Computed values

- InGaZnO4 in a low-density amorphous state at 5.24 g/cm³, O atom (bonded to 1 In, 1 Ga and 1 Zn; 3.39 Å from the defect) at an O vacancy (charge 0; the missing O was bonded to 2 In, 1 Ga and 1 Zn; nearest metals Ga at 1.6 Å, Zn at 1.7 Å, In at 2.5 Å, In at 3.2 Å and Ga at 3.8 Å): HSE06 on r²SCAN geometries (remark: such values missed their lab check; a learned potential made the glass) ¹⁷O quadrupole coupling C_Q (eQV_zz/h) 5.43 MHz
- fluorine incorporated at one Si lattice site 1.9 Å beneath the TaSi2(10-12) surface (Si-terminated), structural relaxation displaces fluorine from the site: RPBE on rescaled rev-vdW-DF2 geometries (remark: the same calculation in rev-vdW-DF2 missed its lab check on pure metals) incorporation energy of F in place of Si (F supplied by gaseous HF minus ½ H2, displaced atom going to crystalline Si) 1.81 eV, E_segr from a like site at 4.2 Å depth to this site (negative if exothermic) -1.56 eV
- atomic Lu(ads) on the Lu-terminated (010) plane of CrB-type LuSi, ideal bulk truncation, energetically most favorable termination: DFT-r2SCAN (remark: not checked against measurements; uses lower magnetic states in which it wasn't relaxed; this ideal face wouldn't be stable in equilibrium) harmonic TST attempt frequency for the hop across [001] 6.6 THz, ν_imag at the saddle point (magnitude), across [001] 0.4 THz
- 4H-SiC, P_{C}-N_{C} complex, 4H polytype, charge +1, spin 1/2, on the hexagonal site of C and the hexagonal site of C, about C1 symmetry, nucleus: N with 4 Si at 1.88 to 1.90 Å, part of the defect, 1.88 Å from the atom with the most spin: r²SCAN on HSE06 geometries (remark: sensitive to the k-mesh) e²Qq/h (¹⁴N) -0.76 MHz, spin-up minus spin-down electron count in the atom's Voronoi cell 0.056 electrons
- Si-terminated IrSi(011) slab (axes b < a < c) carrying adsorbed CH3C: rev-vdW-DF2 Bader charge on the adsorbate (net) -0.09 e, ΔΦ_ads at an area of 1.57 nm² per adsorbate -0.41 eV, top harmonic vibrational frequency of the adsorbed species 3011 cm⁻¹
- elementary step CHCHCHCHC* + O* → CHCCHCHC* + OH* on Ru(10-11): harmonic transition-state theory on r²SCAN+rVV10//rev-vdW-DF2 (remark: the same calculation in rev-vdW-DF2 missed its lab check on barriers) log10 of the site-normalized forward rate constant in s⁻¹ at unit coverages, 200 °C -4.9, log10 of the site-normalized forward rate constant in s⁻¹ at unit coverages, 300 °C -1.7, log10 of the site-normalized forward rate constant in s⁻¹ at unit coverages, 400 °C 0.6, 300 °C reverse rate constant per site at unit coverages, log10(k/s⁻¹) 2.3
- amorphous SiO2 surface bearing 4.1 OH groups per nm², reaction EtSH → SEt* + H* (by S-H scission, opening one of the surface's Si-O bonds; EtSH = ethanethiol), 1.45 nm² surface unit cell, gas-phase pressure of 10 Pa: transition-state theory on r²SCAN+rVV10 (remark: this method missed its lab check on sticking probabilities; a lower path may exist; one patch of a glass that a learned potential made; the product can fall back, so it assumes a further step that takes 1 s; the slab has a lower form; with estimated vibrations) common logarithm of the net per-site reaction rate in s⁻¹ at 150 °C, competition from other reactions ignored -14.4, common logarithm of the net per-site reaction rate in s⁻¹ at 250 °C, competition from other reactions ignored -14.3, common logarithm of the net per-site reaction rate in s⁻¹ at 350 °C, competition from other reactions ignored -14.2, common logarithm of the net per-site reaction rate in s⁻¹ at 450 °C, competition from other reactions ignored -14.1
- (Ca, Si)-codoped w-AlN with Ca on 16.7% and Si on 16.7% of cation sites, (0001)-oriented film at -1% biaxial strain, single Al32Ca8Si8N48 special quasirandom structure: DFT-r2SCAN (remark: not checked against measurements) a lattice parameter 3.154 Å, c lattice parameter 5.120 Å